DFT results

SevenNet-l3i5 (machine-learned potential) predicts that stannite Cu2ZnGeS4 has an average volume per atom of 19.0 Å³ per atom.
DFT (PBEsol) predicts that Pb6SSe5 in C2/m, No. 12 (+0.5% isotropic strain within the (100) plane) has an average volume per atom of 28.1 Å³ per atom.
r²SCAN+D3(BJ) gives MgPb2I6 in C2/m, No. 12 (-1.5% strain applied along the [010] axis) an average volume per atom of 40.3 Å³ per atom.
PET-OMAD-S (machine-learned potential) gives Ge5S3Se2 in C2/m, No. 12 an average volume per atom of 20.0 Å³ per atom.
DFT (PBEsol) gives GaPSSe3 in P1, No. 1 (+0.5% isotropic strain within the (001) plane) an average volume per atom of 24.7 Å³ per atom.
DFT-LDA predicts that NiAs-type MgSe in P63/mmc, No. 194 has an average volume per atom of 19.7 Å³ per atom.
DFT (PBEsol) gives Hf2TiO6 in C2/m, No. 12 an average volume per atom of 13.4 Å³ per atom.
PET-MAD-S 1.6 (machine-learned potential) gives Li2HgSiSe2Te2 in Fmm2, No. 42 an average volume per atom of 27.3 Å³ per atom.